Computed values

GaNiCaBa [R3m, #160] by r2SCAN+rVV10 -> formation energy from the elements -0.26 eV per atom
Mn0.5Pd0.5NiAs [P-62m, #189], randomly mixed alloy by r2SCAN -> formation energy from the elements -0.34 eV per atom
ZrS1.487O0.513 [P-3m1], random alloy by r2SCAN+rVV10 -> formation energy from the elements -2.21 eV per atom
Y3.75Lu1.25Ge3 [P6_3/mcm, #193], randomly mixed alloy by r2SCAN -> formation energy from the elements -0.91 eV per atom
BaMgAgGe2 [I4/mmm, #139], randomly mixed alloy by r2SCAN -> formation energy from the elements -0.47 eV per atom
Cr3Ge0.5Ir0.5 [Pm-3n, #223], randomly mixed alloy by r2SCAN -> formation energy from the elements -0.02 eV per atom
Cu2MgSiSe1.5S2.5 [Pmn2_1, #31], randomly mixed alloy by r2SCAN -> formation energy from the elements -0.76 eV per atom
Al0.867B0.133N [P6_3mc, #186], randomly mixed alloy by r2SCAN -> formation energy from the elements -1.47 eV per atom